Task: estimate the r2SCAN+rVV10 result for HfSnSe2Te2 [#156].
Answer: density 6.807 g/cm³, mean nearest-neighbor separation 2.773 Å, lattice constant a 3.914 Å, c lattice constant 13.06 Å and average Sn-site bond length (6 nearest neighbors) 2.820 Å